{"compound": "Ca3 Ga2 Zn3", "space_group": "Cmcm", "method": "r²SCAN", "volume [Å³/atom]": 22.1}